DFT results

We ran ωB97X-D3(BJ) on gaseous Ti(NHMe)(NMe2)3⁻ (doublet, anion of: tris(dimethylamido)(methylamido)titanium) and found that its Hirshfeld partial charge on titanium is 0.42 e, its net Hirshfeld charge of the MeNH ligand is -0.33 e, its stockholder (Hirshfeld) charge on each dimethylamido ligand is -0.36 e, its Hirshfeld N_α − N_β for the Ti atom is 0.88, its Hirshfeld spin population of the NHMe ligand is 0.03 and its Hirshfeld (stockholder) spin population of each dimethylamido moiety is 0.03.